DFT results

When Nb substituting for Ta in TaVO5 [Pnma] (1 in 4) is calculated with HSE06, the computed widest gap in the density of states around EF is 3.417 eV and the computed energy of the lowest unoccupied state relative to the highest occupied state is 3.417 eV.